Simulation summary

| crystal | space group | functional | result |
|---|---|---|---|
| rhombohedral CrNp<sub>3</sub>Rb<sub>4</sub>S<sub>8</sub> | #166 | r²SCAN+rVV10 | magnetic moment at the Cr site 3.27 Bohr magnetons; magnetic moment at the Np site 3.55 Bohr magnetons |
| orthorhombic HfScSn<sub>4</sub> | #38 | r2SCAN | formation energy -0.35 eV per atom |
| tetragonal Ag<sub>3</sub>O<sub>4</sub>Sb | #91 | r2SCAN | silver 4d occupation number per atom 9.8; Ag 4d-band center vs. VBM (occupied states) -2.42 eV; antimony 5s occupation number per atom 0.7; Sb 5s-band center vs. VBM (occupied states) -8.94 eV; antimony 5p occupation number per atom 1.1; Sb 5p-band center vs. VBM (occupied states) -5.64 eV |
| hexagonal HgK<sub>6</sub>Se<sub>4</sub> | #186 | r²SCAN+rVV10 | electron mass m* in the basal (ab) plane 0.31 m_0; conduction-band effective mass along c 0.37 m_0 |
| ScCo2Ge | Fm-3m | r2SCAN | density of electronic states at ε<sub>F</sub> 0.23 per eV per atom |
| hexagonal AsC<sub>2</sub>Hf<sub>4</sub>Te | #187 | r2SCAN | interband ε<sub>2</sub> averaged over 800–2500 nm 24 |
| hexagonal Ge<sub>2</sub>In<sub>3</sub>IrY<sub>3</sub> | #189 | r2SCAN | wavelength of the dip in reflectivity 500 nm; reflectance at the dip 47 % |
| triclinic C<sub>22</sub>H<sub>16</sub>F<sub>6</sub>O<sub>2</sub>S<sub>2</sub> | #2 | r²SCAN+rVV10 shifted to the HSE06 gap | static index of refraction (electronic only) 1.81; high-frequency dielectric constant 3.27; refractive index n (λ = 589 nm) 1.90; static electronic birefringence 0.469; Δn at 589 nm 0.617; ν<sub>d</sub> 9.1 |
| tetragonal Na<sub>2</sub>Rb<sub>2</sub>SSe | #99 | r²SCAN+rVV10 shifted to the HSE06 gap | static index of refraction (electronic only) 1.89; high-frequency dielectric constant 3.59; refractive index n (λ = 589 nm) 1.97; static electronic birefringence 0.026; Δn at 589 nm 0.030; ν<sub>d</sub> 15 |
| rhombohedral LaRu<sub>3</sub>Si<sub>7</sub> | #167 | r2SCAN | lanthanum 5d occupation number per atom 2.4; centroid of the occupied La 5d PDOS (E<sub>F</sub> = 0) -3.12 eV; lanthanum 4f occupation number per atom 0.2; centroid of the occupied La 4f PDOS (E<sub>F</sub> = 0) -1.89 eV; ruthenium 4d occupation number per atom 7.5; centroid of the occupied Ru 4d PDOS (E<sub>F</sub> = 0) -2.60 eV |
| U2RuPt3Si4 | P-4m2 | r2SCAN | density of electronic states at ε<sub>F</sub> 0.32 per eV per atom |
| hexagonal AlCuNd | #189 | r2SCAN | free-carrier plasma energy without interband screening 2.74 eV; lowest principal unscreened plasma frequency 2.38 eV; energy of the lowest-lying plasmon 13.60 eV; absorptance averaged over the solar spectrum in the opaque limit 43 %; visible transmittance T<sub>vis</sub> at a film thickness of 10 nm 22 %; width of the energy range where the principal components of Re ε differ in sign 0.00 eV |
| monoclinic AsAuO<sub>4</sub> | #15 | r²SCAN shifted to the HSE06 gap | index of refraction for b-polarized light (589 nm) 1.86; refractive index at 589 nm at 48° to the c axis 2.04; refractive index at 589 nm for light polarized at 42° to a 2.14 |
| orthorhombic Ca<sub>2</sub>LaMn<sub>2</sub>O<sub>7</sub> | #63 | r²SCAN+U | formation energy -2.88 eV per atom |
| monoclinic Cd<sub>3</sub>Na<sub>2</sub>O<sub>10</sub>Si<sub>3</sub> | #15 | r²SCAN shifted to the HSE06 gap | refractive index at 589 nm at 40° to the c axis 1.70; index of refraction for b-polarized light (589 nm) 1.71; refractive index at 589 nm for light polarized at 44° to a 1.73 |
| triclinic C<sub>4</sub>H<sub>14</sub>N<sub>16</sub>O<sub>2</sub> | #2 | r²SCAN+rVV10 shifted to the HSE06 gap | static index of refraction (electronic only) 1.74; high-frequency dielectric constant 3.03; refractive index n (λ = 589 nm) 1.78; static electronic birefringence 0.451; Δn at 589 nm 0.502; ν<sub>d</sub> 26 |
| Ag4PbP10 | R3m | r²SCAN + spin-orbit coupling | SOC-induced valence-band spin splitting 0.00 meV; valence-band spin-splitting coefficient α 0.06 eV Å; spin splitting Δ<sub>CB</sub> 20 meV; conduction-band spin-splitting coefficient α 0.58 eV Å |
| rhombohedral Ca<sub>2</sub>Cu<sub>9</sub>La | #166 | r2SCAN | mean atoms-in-molecules (AIM) basin volume for Ca 13.4 Å³; mean atoms-in-molecules (AIM) basin volume for La 21.3 Å³; mean atoms-in-molecules (AIM) basin volume for Cu 16.3 Å³ |
| Y5GeP4 | I4/m | r2SCAN | ε″ (interband, 0.5 eV) 18; ε″ (interband, 0.75 eV) 11; ε″ (interband, 1 eV) 15; ε″ (interband, 1.25 eV) 13; ε″ (interband, 1.5 eV) 11; ε″ (interband, 2 eV) 8.0 |
| orthorhombic Ir<sub>6</sub>Mg<sub>5</sub>Sn | #65 | r2SCAN | PDOS(E<sub>F</sub>) of iridium 5d orbitals per eV per atom of Ir 0.46; PDOS(E<sub>F</sub>) of tin 5s orbitals per eV per atom of Sn 0.045; PDOS(E<sub>F</sub>) of tin 5p orbitals per eV per atom of Sn 0.24 |
| tetragonal Fe<sub>3</sub>Pt<sub>12</sub>W | #123 | r2SCAN | net magnetization 0.00 μ_B/atom |
| monoclinic AgIn<sub>2</sub>Y<sub>2</sub> | #12 | r2SCAN | ε″ (interband, 0.5 eV) 57; ε″ (interband, 0.75 eV) 45; ε″ (interband, 1 eV) 38; ε″ (interband, 1.25 eV) 26; ε″ (interband, 1.5 eV) 17; ε″ (interband, 2 eV) 10 |
| orthorhombic Au<sub>4</sub>BaCa<sub>2</sub> | #71 | r2SCAN | elastic shear modulus 20.0 GPa; Young's modulus 53.1 GPa; Poisson ratio 0.33; crystal density 8.96 g/cm3; bulk modulus (K) 50.7 GPa; A<sub>U</sub> 0.47 |
| hexagonal AgAuCa<sub>2</sub>P<sub>2</sub> | #187 | r2SCAN | bulk modulus 73 GPa |